Relaxed structures from a DFT study of Si on Sb's site next to a vacancy of Sb in GaSb (F-43m)

They can include metastable forms, forms that only their symmetry keeps from distorting, and reference structures, such as a clean host or a free molecule. Many lattices were held, and may come from another functional. Learned potentials proposed many of the starting structures, and made any amorphous part.

A supercell with the defect (32 Ga, 30 Sb and 1 Si atoms, charge +2), relaxed in r2SCAN:
63
Lattice="0.0002 0 -12.2639 12.2651 0 -0.0002 0 -12.2653 0" pbc="T T T"
Ga 12.253 -12.241 -12.257
Ga 9.212 -9.202 -12.263
Ga 6.467 -6.447 -11.971
Ga 2.747 -2.748 -11.956
Sb 1.538 -10.726 -10.734
Sb 7.68 -10.744 -10.737
Sb 4.572 -7.705 -10.695
Sb 10.741 -7.669 -10.736
Sb 1.498 -4.653 -10.687
Sb 7.718 -4.548 -10.7
Sb 4.662 -1.511 -10.695
Sb 10.737 -1.53 -10.737
Ga 3.058 -12.244 -9.186
Ga 0.002 -9.2 -9.201
Ga 6.174 -9.219 -9.168
Ga 9.228 -6.159 -9.173
Ga 3.101 -6.121 -9.151
Ga 12.233 -3.052 -9.168
Ga 9.21 -0.007 -9.192
Ga 6.139 -3.079 -9.143
Sb 4.617 -10.738 -7.658
Sb 10.738 -10.731 -7.674
Sb 1.539 -7.668 -7.675
Sb 1.535 -1.528 -7.67
Sb 7.667 -7.648 -7.643
Sb 4.644 -4.626 -7.626
Sb 10.7 -4.584 -7.64
Sb 7.707 -1.559 -7.647
Ga 12.244 -6.149 -6.163
Ga 3.101 -3.054 -6.176
Ga 3.071 -9.199 -6.149
Ga 9.216 -9.191 -6.148
Ga 6.278 -6.015 -6.053
Ga 6.165 -0.008 -6.149
Ga 12.255 -0.004 -6.145
Ga 9.098 -3.17 -6.027
Si 7.715 -4.656 -4.659
Sb 1.499 -4.532 -4.652
Sb 1.532 -10.73 -4.617
Sb 7.679 -10.725 -4.615
Sb 4.691 -7.664 -4.649
Sb 10.709 -7.638 -4.602
Sb 4.611 -1.542 -4.606
Sb 10.703 -1.544 -4.636
Ga 6.558 -2.928 -3.493
Ga 2.77 -6.428 -3.4
Ga 9.123 -5.992 -3.21
Ga 9.215 -12.257 -3.092
Ga 3.094 -12.236 -3.09
Ga 6.136 -9.224 -3.065
Ga 12.239 -9.199 -3.103
Ga 12.21 -3.056 -3.077
Sb 7.73 -7.664 -1.629
Sb 10.708 -4.611 -1.578
Sb 1.502 -1.492 -1.602
Sb 4.612 -10.739 -1.542
Sb 10.731 -10.727 -1.545
Sb 1.513 -7.695 -1.499
Sb 7.681 -1.546 -1.546
Ga 6.146 -12.254 -0.029
Ga 3.085 -9.233 -0.015
Ga 12.219 -6.118 -0.029
Ga 9.243 -3.062 -0.033

A supercell with the defect (32 Ga, 30 Sb and 1 Si atoms, charge +2), relaxed in HSE06:
63
Lattice="0.0002 0 -12.2639 12.2651 0 -0.0002 0 -12.2653 0" pbc="T T T"
Ga 12.251 -12.24 -12.257
Ga 9.216 -9.206 -12.262
Ga 6.479 -6.461 -11.958
Ga 2.737 -2.738 -11.948
Sb 1.538 -10.725 -10.736
Sb 7.68 -10.744 -10.737
Sb 4.572 -7.71 -10.691
Sb 10.741 -7.669 -10.737
Sb 1.494 -4.654 -10.685
Sb 7.722 -4.549 -10.696
Sb 4.664 -1.506 -10.693
Sb 10.737 -1.529 -10.737
Ga 3.058 -12.242 -9.185
Ga 0.003 -9.201 -9.201
Ga 6.175 -9.222 -9.166
Ga 9.231 -6.16 -9.17
Ga 3.1 -6.121 -9.151
Ga 12.231 -3.053 -9.166
Ga 9.21 -0.008 -9.19
Ga 6.139 -3.08 -9.143
Sb 4.617 -10.738 -7.66
Sb 10.738 -10.729 -7.674
Sb 1.539 -7.668 -7.675
Sb 1.534 -1.527 -7.671
Sb 7.666 -7.648 -7.644
Sb 4.641 -4.624 -7.629
Sb 10.701 -4.585 -7.64
Sb 7.706 -1.559 -7.647
Ga 3.072 -9.201 -6.151
Ga 12.243 -6.15 -6.164
Ga 3.1 -3.053 -6.177
Ga 6.165 -0.006 -6.152
Ga 9.216 -9.189 -6.146
Ga 6.273 -6.015 -6.057
Ga 12.255 -0.004 -6.145
Ga 9.102 -3.171 -6.03
Sb 4.69 -7.668 -4.653
Si 7.716 -4.656 -4.659
Sb 1.496 -4.532 -4.656
Sb 1.531 -10.729 -4.618
Sb 7.678 -10.725 -4.616
Sb 10.709 -7.637 -4.601
Sb 4.607 -1.535 -4.611
Sb 10.704 -1.544 -4.638
Ga 6.56 -2.918 -3.497
Ga 2.763 -6.435 -3.408
Ga 9.127 -5.993 -3.204
Ga 9.218 -12.257 -3.093
Ga 3.094 -12.235 -3.09
Ga 6.136 -9.226 -3.065
Ga 12.237 -9.201 -3.103
Ga 12.212 -3.057 -3.077
Sb 7.734 -7.671 -1.627
Sb 10.71 -4.609 -1.576
Sb 1.499 -1.487 -1.604
Sb 4.612 -10.739 -1.543
Sb 10.731 -10.728 -1.546
Sb 1.51 -7.697 -1.499
Sb 7.684 -1.541 -1.545
Ga 6.148 -12.252 -0.03
Ga 3.087 -9.233 -0.015
Ga 12.219 -6.119 -0.03
Ga 9.242 -3.061 -0.032

A supercell with the defect (32 Ga, 30 Sb and 1 Si atoms, charge +2), relaxed in PBEsol:
63
Lattice="0.0002 0 -12.2639 12.2651 0 -0.0002 0 -12.2653 0" pbc="T T T"
Ga 12.253 -12.239 -12.257
Ga 9.215 -9.205 -12.258
Ga 6.483 -6.461 -11.958
Ga 2.732 -2.734 -11.945
Sb 1.538 -10.724 -10.735
Sb 7.681 -10.747 -10.735
Sb 4.576 -7.713 -10.687
Sb 10.741 -7.669 -10.735
Sb 1.491 -4.655 -10.68
Sb 7.726 -4.548 -10.694
Sb 4.664 -1.508 -10.689
Sb 10.738 -1.529 -10.737
Ga 3.057 -12.243 -9.187
Ga 0.003 -9.2 -9.202
Ga 6.177 -9.226 -9.165
Ga 9.229 -6.161 -9.17
Ga 3.103 -6.121 -9.151
Ga 12.23 -3.053 -9.165
Ga 9.213 -0.009 -9.191
Ga 6.141 -3.083 -9.14
Sb 4.617 -10.74 -7.658
Sb 10.737 -10.728 -7.674
Sb 1.538 -7.668 -7.677
Sb 1.532 -1.526 -7.672
Sb 7.666 -7.649 -7.644
Sb 4.643 -4.628 -7.623
Sb 10.694 -4.583 -7.637
Sb 7.711 -1.561 -7.647
Ga 3.069 -9.2 -6.151
Ga 12.242 -6.15 -6.165
Ga 3.102 -3.05 -6.178
Ga 6.168 -0.01 -6.152
Ga 9.218 -9.189 -6.147
Ga 6.275 -6.021 -6.055
Ga 12.254 -0.004 -6.147
Ga 9.096 -3.171 -6.021
Sb 4.691 -7.672 -4.655
Si 7.716 -4.662 -4.662
Sb 1.49 -4.526 -4.662
Sb 1.527 -10.729 -4.621
Sb 7.679 -10.723 -4.618
Sb 10.706 -7.635 -4.601
Sb 4.61 -1.534 -4.611
Sb 10.7 -1.541 -4.64
Ga 6.567 -2.917 -3.505
Ga 2.754 -6.437 -3.417
Ga 9.126 -5.992 -3.203
Ga 9.217 -12.254 -3.093
Ga 3.093 -12.232 -3.093
Ga 6.137 -9.228 -3.063
Ga 12.237 -9.199 -3.104
Ga 12.209 -3.053 -3.08
Sb 7.739 -7.672 -1.629
Sb 10.709 -4.608 -1.578
Sb 1.496 -1.484 -1.606
Sb 4.612 -10.741 -1.541
Sb 10.73 -10.725 -1.545
Sb 1.509 -7.701 -1.499
Sb 7.687 -1.541 -1.548
Ga 6.149 -12.255 -0.028
Ga 3.089 -9.232 -0.014
Ga 12.219 -6.119 -0.029
Ga 9.244 -3.06 -0.032

A supercell with the defect (32 Ga, 30 Sb and 1 Si atoms, charge +2), relaxed in RPBE:
63
Lattice="0.0002 0 -12.2639 12.2651 0 -0.0002 0 -12.2653 0" pbc="T T T"
Ga 6.429 -6.408 -12.013
Ga 2.782 -2.787 -11.994
Sb 1.538 -10.727 -10.736
Sb 7.68 -10.744 -10.738
Sb 4.567 -7.698 -10.702
Sb 10.737 -7.668 -10.736
Sb 1.503 -4.663 -10.69
Sb 7.708 -4.538 -10.71
Sb 4.673 -1.525 -10.701
Sb 10.743 -1.53 -10.738
Ga 3.064 -12.25 -9.198
Ga 0.001 -9.201 -9.204
Ga 6.17 -9.219 -9.174
Ga 9.218 -6.155 -9.18
Ga 12.236 -3.058 -9.171
Ga 9.212 -0.008 -9.193
Ga 3.103 -6.122 -9.148
Ga 6.138 -3.085 -9.133
Sb 4.617 -10.742 -7.656
Sb 10.737 -10.728 -7.674
Sb 1.538 -7.668 -7.675
Sb 1.535 -1.526 -7.678
Sb 7.662 -7.648 -7.647
Sb 4.644 -4.634 -7.615
Sb 10.691 -4.58 -7.634
Sb 7.714 -1.564 -7.644
Ga 12.249 -6.147 -6.157
Ga 3.101 -3.046 -6.179
Ga 3.076 -9.188 -6.143
Ga 9.216 -9.186 -6.147
Ga 6.165 -0.022 -6.143
Ga 12.257 -0.003 -6.149
Ga 6.284 -6.02 -6.048
Ga 9.084 -3.175 -6.008
Sb 1.53 -10.723 -4.621
Sb 7.677 -10.726 -4.618
Sb 4.7 -7.656 -4.641
Sb 10.709 -7.634 -4.597
Si 7.707 -4.667 -4.648
Sb 1.501 -4.518 -4.65
Sb 4.607 -1.552 -4.592
Sb 10.697 -1.54 -4.642
Ga 6.522 -2.973 -3.456
Ga 2.81 -6.378 -3.364
Ga 9.125 -5.989 -3.208
Ga 9.208 -12.261 -3.089
Ga 3.092 -12.231 -3.097
Ga 6.134 -9.232 -3.063
Ga 12.247 -9.188 -3.099
Ga 12.205 -3.051 -3.08
Sb 7.724 -7.656 -1.642
Sb 10.71 -4.613 -1.576
Sb 1.511 -1.498 -1.614
Sb 4.612 -10.744 -1.538
Sb 10.73 -10.724 -1.546
Sb 1.526 -7.685 -1.494
Sb 7.672 -1.557 -1.543
Ga 6.151 -12.259 -0.027
Ga 12.262 -12.248 0
Ga 3.087 -9.234 -0.013
Ga 9.203 -9.194 -0.002
Ga 12.22 -6.122 -0.028
Ga 9.246 -3.058 -0.033
